r²SCAN+U predicts that triclinic KMo2(P2O7)2 (space group P-1) has a total magnetic moment per atom of 0.0 μB per atom.
HSE06 hybrid DFT gives SrP (space group P-62m) a total magnetic moment per atom of 0.0 μB per atom.
diffusion Monte Carlo on cohesion (with LDA's fixed nodes) gives chalcopyrite-type zinc silicon diphosphide a DMC atomization energy per atom of 3.48 eV/atom.
r2SCAN meta-GGA gives tetragonal Ni2GaGe3 (space group P-4m2) a volume of 15 Å^3/atom.